{"formula": "wurtzite aluminium nitride", "sg": "P6₃mc, #186", "case": "Mg_Al-Zn_Al, charge -1, spin 1/2, about Cs symmetry, nucleus: Al with 4 N at 1.85 to 1.91 Å, 2.97 Å from the atom with the most spin", "xc": "r2SCAN on HSE06 geometries", "remark": "the isotropic part lacks core polarization", "a_iso(²⁷Al) [MHz]": 2.30, "²⁷Al dipolar hyperfine coupling b (A_∥ = a_iso + 2b) [MHz]": 0.32}